Simulation summary

1. Mg5SSe4 (space group Immm), (010) surface, 8.1 Å film: HSE06 γ_surf 0.38 J/m2
2. Sr2ScTaO6 (space group C2/m), Mo substituting for Ta, 1 in 4: PBEsol total spin moment m_s of the cell 1 μB, largest on-site spin moment 0.510 μB